When the reaction Cu(dmap)2* → Cu(CH3N(CH3)CH2C(CH3)O)(dmap)* + H* on Al-terminated θ-CuAl2(001) (dmap: 1-dimethylamino-2-propoxide) is calculated with r2SCAN+rVV10//rev-vdW-DF2 (remark: the same calculation in rev-vdW-DF2 missed its lab check; the barrier may be too low, as DFT didn't follow the whole path), the energy barrier for the surface reaction from the adsorbed initial state is 1.37 eV and the ETS relative to the gas-phase reactant is -3.24 eV.

We ran ωB97M-V/C-PCM//B3LYP-D4 on the aqueous cleavage of the B-O bond of B(OH)2-OSi(OH)3 (a cluster model of borosilicate glass) by HF2⁻ with NH4⁺ (explicit solvation by 3 extra waters, 1 molar etchant in preassociated form, associative channel) (remark: this method missed its lab check) and found that its ΔG‡(25 °C, largest rise from reactants or any earlier minimum) is 45.7 kJ mol⁻¹ and its log10 of the Eyring rate constant per bond (s⁻¹) at 25 °C and 1 M preassociated etchant is 4.8.

When the gas-phase dissociation WOS → WS + O is calculated with r2SCAN-D4//ωB97X-D3(BJ) (remark: not checked against measurements; a ground state's spin is unsure), the D_0 is 7.60 eV.

When Al in place of one Ir atom 0.6 Å below the Si-terminated IrSi(011) surface (axes b < a < c, Al relaxes off the site) is calculated with rev-vdW-DF2, the vertical offset of Al above the highest atoms of the clean substrate is 0.35 Å, the shift of Al from its lattice site is 1.05 Å, the Al–Ir nearest-neighbour distance is 2.50 Å, the Al–Si nearest-neighbour distance is 2.64 Å, the Bader net atomic charge Q(Al) is 1.38 e and the maximum host-atom displacement Δr_max is 0.40 Å.

When the reaction Ru(PhEt)(chd)* → Ru(cyclo[C(CHCH3)CHCHCHCHCH])(chd)* + H* on Ru(0001) precovered with 7.5 NH per nm² (1.59 nm² cell, PhEt: ethylbenzene, chd: 1,3-cyclohexadiene) is calculated with rev-vdW-DF2 (remark: this method missed its lab check on clean surfaces' barriers; any barrier to entering the layer is left out), the ETS relative to the gas-phase reactant is -0.45 eV.

When the reaction Hf(NMe2)4 → C8H23HfN4* + H* (by C-H scission; Hf(NMe2)4 = tetrakis(dimethylamido)hafnium) at a full inhibitor layer of bis(dimethylamino)dimethylsilane (bound by SiMe2(NMe2)2 → SiC4H12N* + C2H6N*; 1.3 per nm²) on clean W(110) surface (1.48 nm² periodic slab, gas held at 10 Pa) is calculated with transition-state theory on r2SCAN+rVV10 (remark: not checked against measurements; an unconfirmed saddle; the inhibitors move aside, over an unknown barrier; with estimated vibrations), the Arrhenius Ea of the reaction from the adsorbed state at 250 °C is 1.36 eV, the base-10 logarithm of the Arrhenius A factor for reaction from the adsorbed precursor state in s⁻¹ at 250 °C is 8.5, the log k (base 10, k in s⁻¹) for the surface reaction from the adsorbed state at 250 °C is -4.6, the log10 kr (reverse reaction, kr in s⁻¹) at 250 °C is 7.2 and the log10 of the probability of reaction per gas-surface collision at 250 °C is -17.3.

We ran detailed balance with unit sticking on r2SCAN+rVV10//rev-vdW-DF2 on Al(CH2CHCH2)I2 adsorbed on Al/Co-terminated CoAl(110) (remark: the same calculation in rev-vdW-DF2 missed its lab check on binding energies; an adsorbate has partly split; close to its periodic image, so may depend on the cell's size; some starts fell apart, so it may be short-lived; the slab's lower magnetic state isn't used) and found that its log₁₀ of the desorption rate coefficient in s⁻¹ at 200 °C is -23.9, its log₁₀ of the desorption rate coefficient in s⁻¹ at 300 °C is -16.3 and its log₁₀ of the desorption rate coefficient in s⁻¹ at 400 °C is -11.0.

We ran PBE0-D3(BJ)//ωB97X-D3(BJ) on dissociative electron attachment to gas-phase NbO2F yielding NbO2⁻ + F (remark: not checked against measurements) and found that its thermochemical reaction threshold ΔE(0 K) is 4.28 eV.

When a Cl atom (bonded to Si of the surface) of reacted Cl2 (split into CH3Cl (with CH3 from the slab, with no bond to the surface) and Cl (on Si)) on amorphous SiO2 with 4.1 Si-CH3 groups/nm² (adsorbed at an areal density of 0.69/nm²) is calculated with r2SCAN on r2SCAN+rVV10 geometries (remark: one small patch, and a learned potential made the glass; other products may be lower), the initial-state Bader charge of Cl (no core hole) is -0.75 e, the atoms-in-molecules (AIM) charge on Cl with the core vacancy present and its charge counted is 0.06 e and the change in adsorbate Bader electron population from the ground state to the core-hole state (overestimates electron transfer) is 0.18.

When a free-standing (001) film of 6 cation layers cut from polar orthorhombic (Pca21) HfO2 (polar axis c, with 2 HF taken up on each face per 26 Å² cell, faces named by its polarization as cut) is calculated with r2SCAN+rVV10 (remark: not checked against measurements; the film left that phase as it relaxed, and what it became depends on the search; rough, as the bare film leaves this phase), the energy of adsorption on the initially bare film, per HF (negative when energetically favoured) is -2.354 eV.

When single Sb atom on free-standing monolayer 1H-WS2 with a V_WS3 vacancy complex (one W and three neighbouring S, cut from the upper face) (activated state for permeation through the membrane) is calculated with r2SCAN+rVV10, the z − z_mid, with z_mid the mid-plane of the sheet is -1.26 Å, the QTAIM charge of Sb is 0.66 e, the Hirshfeld magnetic moment of Sb is 0.08 μB, the M_tot is 1 μB, the minimum Sb–S distance is 2.49 Å and the minimum Sb–W distance is 2.63 Å.

When the reaction AsH3 → AsH2* + H* (opening one of the surface's Si-Si bonds) on Si(100)-(2×1) with two H per dimer, one on each dimer atom (1.18 nm² periodic slab, gas held at 10 Pa) is calculated with transition-state theory on ωB97M-V//r2SCAN+rVV10 (remark: r2SCAN+rVV10 missed its lab check on sticking probabilities), the base-10 logarithm of the per-site net rate in s⁻¹ at 150 °C, assuming no competing reactions is -19.7, the base-10 logarithm of the per-site net rate in s⁻¹ at 250 °C, assuming no competing reactions is -15.7, the base-10 logarithm of the per-site net rate in s⁻¹ at 350 °C, assuming no competing reactions is -12.9 and the base-10 logarithm of the per-site net rate in s⁻¹ at 450 °C, assuming no competing reactions is -10.9.

We ran ωB97M-V//ωB97X-D3(BJ) on the gas-phase dissociative ionization e⁻ + Te(OH)(OiPr) → Te(OH)⁺ + OiPr + 2 e⁻ (remark: not checked against measurements) and found that its thermochemical reaction threshold ΔE(0 K) is 11.01 eV.

We ran transition-state theory with Eckart tunneling on r2SCAN-D4//ωB97X-D3(BJ) on the gas-phase protolysis Rh(acac)3 + CH3OH → Rh(CH3O)(acac)2 + Hacac (Hacac: acetylacetone (enol), acac: acetylacetonate) (remark: the same calculation in ωB97M-V missed its lab check on rates; in ωB97M-V at 300 °C it's limited by the products' separation, so only an upper bound; a second search found a slower path, over a saddle) and found that its log10 k at 100 °C (high-pressure limit, k in cm³ molecule⁻¹ s⁻¹) is -28.1, its log10 k at 200 °C (high-pressure limit, k in cm³ molecule⁻¹ s⁻¹) is -23.6, its log10 k at 300 °C (high-pressure limit, k in cm³ molecule⁻¹ s⁻¹) is -20.7 and its log10 k at 400 °C (high-pressure limit, k in cm³ molecule⁻¹ s⁻¹) is -19.2.

We ran harmonic transition-state theory on RPBE//rev-vdW-DF2 on the surface reaction H2O* + I* → HI* + OH* on the Al-terminated Al3Ta(110) surface and found that its log10 of the backward rate constant in site⁻¹ s⁻¹ at 300 °C and unit coverages is 11.2.

When the elementary step CH2CH* + * → C2H2* + H* on Rh(111) is calculated with RPBE//rev-vdW-DF2, the energy barrier for the surface reaction from the adsorbed initial state is 0.28 eV.